DFT results

- La<sub>7</sub>Mo<sub>8</sub>O<sub>24</sub> (P1): r²SCAN+U net magnetic moment μ 0.1 μ_B/atom
- Ni<sub>2</sub>TiSb (Fm-3m): r2SCAN meta-GGA bulk modulus B<sub>0</sub> 172 GPa
- Chevrel-phase Mo<sub>3</sub>Te<sub>4</sub> (10-11) surface: r²SCAN+rVV10 work function Φ 5.0 eV
- Al<sub>2</sub>O<sub>2</sub>(TeO<sub>3</sub>) (P-1): r2SCAN meta-GGA high-frequency dielectric constant ε<sub>∞</sub> (r2SCAN) 3.70